{"formula": "Li₂BaSe₂ (lithium barium selenide)", "sg": "I4/mmm", "xc": "PBEsol+D3(BJ)", "directionally averaged hole effective mass (harmonic mean) [mₑ]": 0.522}
{"formula": "V-Pd compound VPd", "sg": "P4/mmm", "xc": "GGA-PBEsol", "Debye temperature from elastic constants [K]": 462.4}
{"formula": "CsTlSiCl₅Br", "sg": "Imm2", "case": "at the lattice parameters of CsTlGeCl₅Br", "xc": "HSE06", "mean nearest-neighbour (NN) spacing [Å]": 2.535, "⟨dNN⟩ (Si site, 6-fold coordination) [Å]": 2.252}
{"formula": "ordered LiTa₁.₅Nb₁.₅O₈", "sg": "C2", "xc": "LDA", "remark": "doubtful: it includes the strain energy of another functional's geometry", "mixing energy relative to LiTa₃O₈ and LiNb₃O₈ in the C2/c structure [meV/atom]": -0.094}